Calculated properties

[DFT-r2SCAN] SrMgS2O8 (R-3), +1.5% biaxial strain in the (0001) plane: strain energy E_s = 2.157 meV atom⁻¹, half-trace of the in-plane stress tensor (compression negative) = 1.924 GPa
[PET-OMAD-S (machine-learned potential)] Ba3SiO (Imma): cell volume per atom = 29.7 Å³/atom
[HSE06+D3(BJ)] ordered Cd0.75Hg0.25O (P2/m): calculated band gap E_g = 0.00 eV
[DFT-PBEsol] LuAu4 (I4/mmm) (remark: without LO-TO splitting): highest-frequency Γ mode without LO–TO splitting = 182 cm^-1
[DFT-HSE06] Mo6AgNi (Pm-3): calculated band gap E_g = 0.00 eV
[DFT-HSE06] RhCu2In (P4/mmm) (remark: doubtful: it includes the strain energy of another functional's geometry): formation energy per atom = -0.28 eV per atom
[HISS] body-centered cubic elemental sodium, -2.25% biaxial strain in the (111) plane (remark: doubtful: the k-mesh, or the interpolation on it, may be too coarse): strain energy E_s = 2.374 meV atom⁻¹
[SevenNet-0 (machine-learned potential)] Li2Zn2PSb (R3m): VRH shear modulus G = 16.39 GPa, Young's modulus (Voigt–Reuss–Hill average) = 43.36 GPa, elastic stiffness coefficient c11 = 68.01 GPa, elastic stiffness coefficient c12 = 38.20 GPa, elastic stiffness coefficient c13 = 27.15 GPa, elastic stiffness coefficient c33 = 52.54 GPa